Computed values

PBEsol run on InTe (Fm-3m), (110) surface, 4.4 Å film (remark: doubtful) finished: surface energy per unit area = 0.33 J/m2
PBEsol run on A7 antimony (0001) surface, 7.4 Å thick film finished: surface energy per unit area = 0.27 J/m2
PBEsol run on TiAl (titanium aluminide) (P6̄m2), (112̄0) face, 8.5 Å thick film finished: surface energy per unit area = 1.68 J/m2
PET-OMat-S (machine-learned potential) run on orthorhombic palladium monosilicide (010) surface, 3.5 Å thick film finished: surface energy per unit area = 1.16 J/m2
PET-OMAD-S (machine-learned potential) run on CsLiCrO₄ (cesium lithium chromate) (F4̄3m), (110) face, 5.8 Å thick film finished: surface energy per unit area = 0.19 J/m2
PET-MAD-S 1.6 (machine-learned potential) run on HfTi2N3 (P-3m1), (10-10) surface, 8.0 Å film finished: surface energy per unit area = 2.84 J/m2
PBEsol run on ordered Ta₀.₅Nb₀.₅As₀.₅P₀.₅ (100) surface (Imm2), 8.4 Å thick film finished: surface energy per unit area = 2.72 J/m2
PBEsol run on In₂GaAs₃ (112̄0) surface (P3m1), 4.2 Å thick film finished: surface energy per unit area = 0.47 J/m2